Simulation summary

r2SCAN run on a-In–Ga–Zn–O with cation ratio In:Ga:Zn = 10:1:1, O atom (bonded to 4 In at 2.09 to 2.26 Å), no defects, quench #1 (remark: such values missed their lab check; a learned potential made the glass) finished: ¹⁷O quadrupolar coupling constant C_Q = -2.06 MHz, EFG asymmetry parameter η = 0.28
harmonic transition-state theory on r²SCAN+rVV10//rev-vdW-DF2 run on SiCl₃CH₂CHCH₂(a) → CH₂CHCH₂(a) + SiCl₃(a), NiSi(111), Ni/Si termination (remark: the same calculation in rev-vdW-DF2 missed its lab check on barriers; only an estimate, as no saddle converged) finished: decadic logarithm of the forward rate coefficient in s⁻¹ at 200 °C = -10.6, decadic logarithm of the forward rate coefficient in s⁻¹ at 300 °C = -6.3, decadic logarithm of the forward rate coefficient in s⁻¹ at 400 °C = -3.3, base-10 logarithm of the per-site reverse rate constant in s⁻¹ at 300 °C and unit coverages = -16.0, log10 of the reactive sticking coefficient at 300 °C = -8.1
LDA run on polar orthorhombic HfO₂ (space group 29) with cation-site Al at 12.5% and compensating O vacancies on 3.12% of the O sublattice, (001) film, ε_xx = ε_yy = +2%, single SQS cell (Hf₂₈Al₄O₆₂) (remark: not checked against measurements; a more distorted form of the stress-free polar phase is lower) finished: unit-cell dimension a = 5.286 angstrom, b-axis lattice constant = 5.035 angstrom, c-axis lattice parameter = 4.921 angstrom
r2SCAN run on amorphous indium zinc oxide with an atomic In:Zn ratio of 1:1, In atom (bonded to 6 O; 3.89 Å from the defect) at interstitial H (charge -1; as a hydroxyl; nearest metals In at 2.6 Å, In at 2.6 Å, Zn at 2.7 Å, In at 2.7 Å and In at 2.9 Å) (remark: not checked against measurements; a learned potential made the glass; it may ionize in a larger cell; metals trap two of the electrons, and in HSE06 such forms are almost never as stable as charge +1; without the cell's charged background, about 0.2 eV higher per unit of positive charge; with the core hole its sign may differ) finished: initial-state In 1s core-level shift (CLS) from the mean In binding energy in the defect-free film = -0.09 eV, initial-state ΔBE(In 1s) vs. the same atom without the defect = 0.04 eV
transition-state theory on r²SCAN+rVV10 run on amorphous Si2N2O, reaction Si-O + NH3 → Si-NH2 + H-O of one molecule with one Si-O bond, at one 1.63 Å bond picked for a low transition state, with the attacked Si bonded to 3 O and 1 N, and the leaving O to 2 Si at an angle of 120° to the bond (remark: not checked against measurements; a learned potential made the glass; may be several orders of magnitude too high; the attacked bond doesn't fully break; no tunnelling or back reaction) finished: lg k at 25 °C (rate constant k in s⁻¹, reactant molecule already beside the bond) = -6.5, log₁₀ of the pseudo-first-order rate constant per bond in s⁻¹, in equilibrium with gas at 1 bar and 25 °C = -6.5
r²SCAN on r²SCAN+rVV10 geometries run on a-Al₃O₃N, reaction Al-N + H2O → Al-OH + H-N of one molecule with one Al-N bond, at one 1.87 Å Al–N bond selected for a low transition-state energy, attacked Al coordinated by 2 O and 2 N, leaving N by 4 Al at 82°, 110° and 156° to that bond (remark: barely checked against measurements; a learned potential made the glass; probably about 0.2 eV too low, to judge by coupled cluster on molecules; the search is unsure in glasses with a metal) finished: E_TS (vs. free gas + empty glass) = 0.54 eV
r²SCAN on HSE06 geometries run on alpha-Al₂O₃, C_{O}, +1 charge state, S = 1/2, symmetry close to C1 (remark: this charge is never the stable one) finished: total net spin on aluminum atoms = 0.10 electrons, total net spin on carbon atoms = 0.68 electrons, total net spin on oxygen atoms = 0.23 electrons
ωB97M-V//PBE0-D3(BJ) run on gaseous Cr(triaz)3, triaz: 1,3-diisopropyltriazenido finished: spin multiplicity 2S+1 of the electronic ground state = 4
PBEsol on HSE06 geometries run on alpha-quartz SiO₂, P_{Si}-As_{Si} associate, charge -1, spin 1/2, about C1 symmetry, nucleus: O with 1 Si at 1.58 Å and 1 As at 2.07 Å, 2.07 Å from the atom with the most spin (remark: this charge is never the stable one) finished: ¹⁷O hyperfine coupling (A_xx + A_yy + A_zz)/3 = 0.29 MHz, axial component of the ¹⁷O hyperfine tensor, (A∥ − A_iso)/2 = -9.32 MHz, spin-up minus spin-down electron count in the atom's Voronoi cell = 0.058 electrons
r2SCAN run on H2O impurity (one molecule, intact or as two OH) in amorphous InGaZnO₄ from a 270 K/ps quench, at a site beside a void where it rests at charge 0 as two hydroxyls, with O bonded to Ga at 2.04 Å, In at 2.15 Å, In at 2.27 Å, and O bonded to Zn at 2.00 Å, In at 2.22 Å, In at 2.35 Å (remark: a learned potential made the glass; not checked against measurements, and a related check on crystals missed; one site in one model) finished: ΔE(molecule → 2 OH) = -0.34 eV
harmonic transition-state theory on rev-vdW-DF2 run on the reaction SiC(CH3)(NCH3)2* → Me-amd* + Si* on Ru(10-11), Me-amd: N,N'-dimethylacetamidinate (remark: this method missed its lab check on barriers) finished: decadic logarithm of the forward rate coefficient in s⁻¹ at 200 °C = 12.0, decadic logarithm of the forward rate coefficient in s⁻¹ at 300 °C = 12.2, decadic logarithm of the forward rate coefficient in s⁻¹ at 400 °C = 12.3, base-10 logarithm of the per-site reverse rate constant in s⁻¹ at 300 °C and unit coverages = -0.8
r²SCAN+rVV10 run on As dangling bond, one As, one Ga and one In backbond, near the Al₂O₃/In₀.₅Ga₀.₅As(001) interface with As-terminated In₀.₅Ga₀.₅As, 1.4 Å into the In0.5Ga0.5As from interface 2, the lower As-terminated (001) face of In0.5Ga0.5As against Al2O3, total charge 0, reaction: among the atoms of As• + HF, a step that breaks As-H and forms As-H (remark: one path at one site in one model; a more direct path may be much lower; more than one step, with one saddle converged; not checked against measurements) finished: forward activation energy = 1.95 eV
r²SCAN on r²SCAN+rVV10 geometries run on clean Ir(111), N atom (bonded to 3 Ir of the surface) of adsorbed atomic N, θ = 0.98 nm⁻² finished: Bader charge on N in the ground state = -0.74 e, Bader atomic charge q(N) in the core-hole final state, hole charge counted = -0.83 e, extra electrons in the adsorbate's Bader volumes with the core hole relative to the ground state (overestimate of charge transfer) = 1.10
r2SCAN run on Mo (Im-3m), Fe on Mo's site (remark: not checked against measurements) finished: dissolution energy of Fe, referenced to bulk Fe = 0.61 eV
r2SCAN run on regular Si-Si bond with added O near the interface of Si4O5N2 on Si(001), 1.0 Å on the silicon side of interface no. 1 (remark: one site in one model; not checked against measurements) finished: ΔE_rxn for passivation (ref. molecular O₂, E_F at Si midgap, neg. = exothermic) = -4.74 eV, passivation reaction energy (negative if exothermic) from H2O, releasing H2 (Fermi level at mid-gap of Si) = -2.25 eV
r²SCAN-D4/SMD//B3LYP-D4 run on Si-O bond cleavage in SiH₃-OH by H₃PO₄ in aqueous solution, associative attack at 1 molar etchant, with 3 more water molecules included explicitly (remark: this method missed its lab check; no saddle was found, so a constrained structure stands in for it) finished: ΔG_TS2 relative to the free reactants (Si-O breaking, T = 25 °C) = 31.9 kJ/mol
HSE06 (partly with r²SCAN force constants) + T-matrix and Boltzmann transport run on monoclinic HfO2 (P21/c), La on Hf's site, charge -1, no free-carrier scattering, 1e20 defects/cm³ (remark: the same calculation in r2SCAN missed its lab check on dopants that give free carriers; the defect's scattering is probably a little low; the host's anharmonic force constants fit less well than usual) finished: mean phonon-defect scattering rate τ⁻¹ at a frequency of 1.5 THz = 4.2 ns⁻¹, mean phonon-defect scattering rate τ⁻¹ at a frequency of 2 THz = 15 ns⁻¹, mean phonon-defect scattering rate τ⁻¹ at a frequency of 3 THz = 58 ns⁻¹, mean phonon-defect scattering rate τ⁻¹ at a frequency of 4 THz = 65 ns⁻¹, mean phonon-defect scattering rate τ⁻¹ at a frequency of 6 THz = 71 ns⁻¹, mean phonon-defect scattering rate τ⁻¹ at a frequency of 8 THz = 110 ns⁻¹
HSE06 ΔSCF on r²SCAN geometries run on wurtzite AlN, V_{N}, charge +3, atom: Al with 4 N at 1.83 to 2.20 Å and 3 Al at 2.64 Å, 2.6 Å from the defect (remark: such values missed their lab check, which had only other elements) finished: Al 2p core-electron binding energy shift (ΔCEBE) relative to the pristine lattice = 1.78 eV
PBE0-D3(BJ) run on gas-phase reaction AlMe3(OH2) → AlMe3 + H2O (remark: this method missed its lab check) finished: reaction enthalpy for bond cleavage at 298 K = 64.0 kJ/mol, entropy of reaction, ΔS_rxn (T = 298 K, P = 1 bar) = 132 J/(mol K)
RPBE at r²SCAN's lattice run on c-Si, Hᵢ-Ge_{Si} associate, charge +1, nearly C3v symmetry, local vibrational mode: the only one, an asymmetric Si-H-Ge stretch (remark: the structure may be metastable in r2SCAN; rough, as the stretch pulls hard on its neighbours) finished: vibrational wavenumber in the harmonic approximation using a cell with 64 sites and a single k point = 2033 cm-1
r²SCAN with HSE06 band edges run on tetragonal TiBaO₃ (P4mm), Cuᵢ (remark: the perfect host is probably unstable at 0 K; a lower state may be missing; less sure for a partly filled d or f shell; the host's gap is unsure) finished: triple donor level (3+/2+) above E_v = 1.25 eV, triple donor level (3+/2+) below E_c = 2.05 eV, double donor level (2+/+) above E_v = 2.63 eV, double donor level (2+/+) below E_c = 0.68 eV
ωB97M-V//ωB97X-D3(BJ) run on gas-phase dissociative electron attachment e⁻ + MoCp2Cl → MoCp2⁻ + Cl (remark: not checked against measurements) finished: thermochemical threshold at 0 K = 3.04 eV
ωB97X-D3(BJ) run on gaseous MgCl(NHMe)⁻, doublet, anion of: chloro(methylamido)magnesium finished: Mg–Cl distance = 2.319 angstrom, Mg–N distance = 1.950 angstrom, chlorine–magnesium–nitrogen angle = 116 deg
r2SCAN run on monoclinic (P21/c) ZrO2 with Y on 12.5% of the cation sites and compensating vacancies on 3.12% of the O sites, with the dopants filling adjacent cation planes in turn, normal to the polar phase's a axis, stress-free, Zr28Y4O62 cell finished: smallest pseudocubic lattice constant = 5.203 angstrom, second-longest pseudocubic lattice parameter = 5.232 angstrom, longest pseudocubic axis = 5.365 angstrom